With r2SCAN+rVV10, we obtain for trigonal LiNiOS(11-20) (P3m1, trigonal) (4.5 Å film) a density of states within about 0.2 eV of the Fermi energy of 0.521 states/eV per atom.
Calculations on hexagonal Pd2Si(10-10) (P-62m, hexagonal) (5.6 Å film) with GGA-PBEsol (remark: doubtful) yield a density of states within about 0.2 eV of the Fermi energy of 0.314 states/eV per atom.
With GGA-PBE, we obtain for the (010) surface of TaW (Cmmm) (13.9 Å film) a density of states within about 0.2 eV of the Fermi energy of 0.864 states/eV per atom.
Calculations on trigonal Zr2TiN3(10-10) (P-3m1, trigonal) (8.2 Å film) with GGA-PBE yield a density of states within about 0.2 eV of the Fermi energy of 0.535 states/eV per atom.